Computed values

- C₂Nd₂SeZr (101̄2) surface (P6₃/mmc): DFT-r2SCAN surface energy σ 0.9 J m-2
- BiInF8 (P6222): r²SCAN+rVV10 (remark: or more) mh* along the heaviest direction 50 m0
- Ag₂Ba (0001) surface (P6/mmm): DFT-r2SCAN surface energy σ 0.7 J m-2
- BrGa (Fm3̄m): r²SCAN+rVV10 density 4.18 g cm⁻³, E_coh 2.71 eV atom⁻¹
- Ge(111) with coverages θ_As = 2/3 and θ_P = 1/3 at strain ε = −0.5%: our DFT code (LDA) (remark: counted from the hydrogen-terminated face) additional surface stress 2.86 N/m
- ThOS (P4/nmm): DFT-HSE06 magnetic moment per atom 0.0 μB per atom
- InNi₆Sb (P4/mmm): DFT-r2SCAN cell volume per atom 13 Å³ per atom
- O₆Ra₃Sc₂ (Pc): DFT-r2SCAN density 7.01 g cm⁻³, E_compound − E_competing phases 32 meV per atom, E_coh 5.85 eV atom⁻¹
- Mg₁₃Nd₃Sc₄ (P4mm): DFT-r2SCAN (remark: 4f moments left out; the magnetic order is undecided) largest atom-resolved magnetic moment 0.36 μB, magnetization 0.06 T, Fermi-level spin polarization magnitude 19 %, lowest energy among non-FM spin configurations, referenced to FM 1 meV per magnetic atom
- Si(111) with coverages θ_F = 2/3 and θ_H = 1/3 at strain ε = +1%: VASP (PBE) ΔE of the grafting reaction -0.582 eV per site, ionization potential 5.96 eV, electron affinity χs 5.45 eV
- negatively charged NV center in cubic SiC with Ge at three cap sites and strain components of −2%, −2% and +0.5%: ΔSCF r²SCAN with Berry-phase dipoles Stark difference dipole along z 1.23 D
- Se in Al48N48 at +1.8% strain: HSE (32% exact exchange) with Kumagai-Oba charge correction depth of the (+/−) charge transition level 0.277 eV, defect photoionization energy 1.19 eV
- BaRh₂Sb₂ (103) surface (I4/mmm): r²SCAN+rVV10 WF 3.6 eV
- CeGa₃Pd₂ (P6/mmm): DFT-r2SCAN density 8.67 g cm⁻³, E_compound − E_competing phases 13 meV per atom, total density of states (TDOS) at EF 0.53 per eV per atom
- AuBaSi (P6₃/mmc): DFT-PBE magnetic moment per atom 0.0 μB per atom
- MgO₃Po (R3̄): DFT-r2SCAN cell volume per atom 13 Å³ per atom